Simulation summary

formula	symmetry	system	functional	result	observed
K3IrF8	I4/mmm	-	r²SCAN	electron effective mass 23.00 m₀	-
Mg2PdSi	R3m	-	r²SCAN	ħω_p 6.08 eV; square root of the mean-square Fermi velocity 9.80 ×10⁵ m/s; bulk resistivity × electron mean free path 13.2 ×10⁻¹⁶ Ω m²; min. plasma freq. 4.31 eV; largest principal plasma frequency 6.80 eV; ρ0λ along the best axis 10.8 ×10⁻¹⁶ Ω m²	-
LiGd(CO3)2	C2/c	-	r2SCAN shifted to the HSE06 gap	long-wavelength index of refraction 1.68; optical dielectric constant 2.81; 589 nm refractive index 1.69; long-wavelength refractive-index anisotropy 0.138; birefringence (λ = 589 nm) 0.143; Abbe coefficient 77	-
RbAgPuBr6	P-31c	-	r2SCAN+rVV10	splitting between the top valence band and the next same-spin band 0.01 eV	-
C18H20N4O4	P1	-	r2SCAN+rVV10	C24 0.6 GPa; C25 1.0 GPa; C26 0.8 GPa; C34 -2.6 GPa; C35 4.4 GPa; C36 -2.6 GPa	-
Cs6Ti2O7	P21/c	-	r²SCAN	minimum titanium–oxygen bond distance d_min 1.80 Å; minimum cesium–oxygen bond distance d_min 2.96 Å	-
YCo4B4	P42/n	-	r²SCAN	worst-axis ρ0λ 76.8 ×10⁻¹⁶ Ω m²	-
Fr2MnSe2	Ibam	-	r2SCAN+rVV10	magnetic moment per atom 0.00 μ_B/atom	-
Sc2FeNiGa4	Amm2	-	r²SCAN	ħω_p 3.41 eV; square root of the mean-square Fermi velocity 3.98 ×10⁵ m/s; bulk resistivity × electron mean free path 18.8 ×10⁻¹⁶ Ω m²; min. plasma freq. 2.86 eV; largest principal plasma frequency 3.81 eV; ρ0λ along the best axis 16.1 ×10⁻¹⁶ Ω m²	-
Ca2Pd3Sn2	R3m	-	r²SCAN	worst-axis ρ0λ 16.0 ×10⁻¹⁶ Ω m²	-
Ti4CrSb2	I4/mcm	121Sb Mössbauer spectrum	r²SCAN	Sb Mössbauer isomer shift with respect to InSb 1.01 mm/s; Sb quadrupole coupling constant -4.89 mm/s; antimony electric field gradient (Vzz) 11.1 ×10²¹ V/m²; (Vxx − Vyy)/Vzz at the Sb site 0.22	-
Ho2Zn17	R-3m	-	r²SCAN	hyperbolic window width 0.00 eV; ⟨ε2^inter⟩ (800–2500 nm) 49	-
NdMgSn	I4/mmm	-	r²SCAN	C11 108 GPa; C12 51.4 GPa; C13 20.1 GPa; C33 121 GPa; C44 31.0 GPa; C66 68.8 GPa	-
Ag8Al3	C2/m	-	r²SCAN	volume-normalized absorption cross section of a small nanosphere in water (400–700 nm) 21 μm²/μm³; volume-normalized absorption cross section of a small nanosphere in water (700–1350 nm) 2.5 μm²/μm³	-
Pd4CuAu4	I4/mmm	-	r²SCAN	calculated band-gap energy (incl. SOC) 0.00 eV	-
Ra2OI2	Ibam	-	r2SCAN+rVV10	calculated energy band gap 3.22 eV	-
InS (indium monosulfide)	C2/m	-	HSE06	calculated energy band gap 1.77 eV	InS (β, orthorhombic, Pnnm): band gap 2.07 eV (indirect)
Fr2NaCmI6	Fm-3m	-	r2SCAN+rVV10	valence-band effective DOS at room temperature 3.4e+20 per cm³; splitting between the top valence band and the next same-spin band 0.00 eV; energy separation between the spin-up and spin-down valence-band maxima 0.00 eV	-
Sc2CoGaC	P4/mmm	-	r²SCAN	imaginary part of the dielectric constant due to interband transitions at 0.5 eV 29; imaginary part of the dielectric constant due to interband transitions at 0.75 eV 20; imaginary part of the dielectric constant due to interband transitions at 1 eV 28; imaginary part of the dielectric constant due to interband transitions at 1.25 eV 25; imaginary part of the dielectric constant due to interband transitions at 1.5 eV 23; imaginary part of the dielectric constant due to interband transitions at 2 eV 19	-
Tl2TiO3	Pnma	-	r²SCAN	C11 50.4 GPa; C12 15.0 GPa; C13 9.6 GPa; C22 52.2 GPa; C23 17.1 GPa; C33 46.6 GPa	-
CsCuTe	C2/m	-	r2SCAN+rVV10	Bader partial charge averaged over Cs sites 0.75 e; Bader partial charge averaged over Cu sites 0.10 e; Bader partial charge averaged over Te sites -0.85 e	-
TmMn6Sn6	P6/mmm	-	r²SCAN	shear modulus 49.9 GPa; elastic modulus 119 GPa; ν 0.19; density 8.09 g/cm3; bulk modulus −V(∂P/∂V) 64.0 GPa; elastic anisotropy index Aᵁ 0.10	-
RbBiSeS	R3m	-	r2SCAN+rVV10	hole effective mass mh* in the (001) plane 1.2 m₀; mh* along c 6.5 m₀	-
Ba5MgZn4	P4/mmm	-	r²SCAN	worst-axis ρ0λ 22.3 ×10⁻¹⁶ Ω m²	-
La3NiSi2	Pnma	-	r²SCAN	V/N 25.7 Å^3/atom	-
CeCoGe2	Cmcm	-	r²SCAN	number of electrons in occupied 4s states per Ge atom 1.3; occupied Ge 4s band centre relative to EF -8.83 eV; number of electrons in occupied 4p states per Ge atom 2.8; occupied Ge 4p band centre relative to EF -3.06 eV	-
MnP2S8	P-1	-	r2SCAN+rVV10	C44 22.0 GPa; C55 19.2 GPa; C66 13.9 GPa; C14 6.1 GPa; C15 -0.2 GPa; C16 2.7 GPa	-
CaSc2Mg	P4mm	-	r²SCAN	imaginary part of the dielectric constant due to interband transitions at 0.5 eV 62; imaginary part of the dielectric constant due to interband transitions at 0.75 eV 44; imaginary part of the dielectric constant due to interband transitions at 1 eV 26; imaginary part of the dielectric constant due to interband transitions at 1.25 eV 24; imaginary part of the dielectric constant due to interband transitions at 1.5 eV 21; imaginary part of the dielectric constant due to interband transitions at 2 eV 15	-
Ac3Al2VO9	P-3m1	-	r2SCAN+U	minimum aluminum–oxygen bond distance d_min 1.91 Å; minimum vanadium–oxygen bond distance d_min 2.01 Å; minimum actinium–oxygen bond distance d_min 2.75 Å	-
LaZrSe3	Cmcm	-	r2SCAN+rVV10	minimum zirconium–selenium bond distance d_min 2.64 Å; minimum lanthanum–selenium bond distance d_min 3.03 Å	-
AgCoAsO4	I-4	-	r2SCAN+U	magnetic moment per atom 0.43 μ_B/atom	-
Sr5Ga4	C2/m	-	r²SCAN	unscreened Drude plasma frequency ħω_p 2.07 eV; minimum unscreened plasma energy over polarizations 1.60 eV; energy of the lowest plasmon mode 10.61 eV; −Re(ε)/Im(ε) at a wavelength of 633 nm 0.21; total solar absorptance of an opaque surface 49 %; visible light transmittance of a 10 nm film 36 %	-